DFT results

Within DFT (PBEsol), monoclinic SrZnSi₂O₆ (C2/c, monoclinic) is found to have a mean distance from the Sr site to its 8 nearest neighbours of 2.598 Å.